{"compound": "skutterudite CeFe4P12", "method": "HSE06", "theoretical energy band gap [eV]": 1.37, "experiment": "band gap = 0.1 eV (filled skutterudite, NMR)"}